ordered Mg$_{0.5}$Zn$_{0.5}$S (R3m) by DFT (r2SCAN) -> hole polaron mass 1.4 m_e